{"compound": "Ni₄Zn₃Al intermetallic", "space_group": "I4/mmm", "system": "at 7.5 GPa", "method": "r²SCAN+rVV10", "density of states N(E) averaged over approximately EF ± 0.2 eV [states/eV per atom]": 0.317}
{"compound": "tantalum tungsten boride (TaW₂B₆)", "space_group": "R3̄m", "system": "-0.5% uniaxial strain along [11-20]", "method": "r2SCAN", "density of states N(E) averaged over approximately EF ± 0.2 eV [states/eV per atom]": 0.284, "E_strain [meV atom⁻¹]": 0.308, "σ (uniaxial, tension positive) [GPa]": -2.465}
{"compound": "WCu intermetallic", "space_group": "P6₃/mmc", "system": "on the lattice of NbCu", "method": "r²SCAN+SOC", "density of states N(E) averaged over approximately EF ± 0.2 eV [states/eV per atom]": 1.152, "Fermi-surface average of vF [10⁵ m/s]": 2.388}
{"compound": "Ni₂In₃ intermetallic", "space_group": "P3̄m1", "system": "-0.8% uniaxial strain along [11-20]", "method": "AM05", "density of states N(E) averaged over approximately EF ± 0.2 eV [states/eV per atom]": 0.335}